First-principles data

Q: What does PBE+D3(BJ) give for the indium gallium aluminum arsenide In2GaAlAs4 (space group Cm, monoclinic) (using the In2GaAlP4 cell parameters)?
A: The calculated smallest direct gap is 0.895 eV.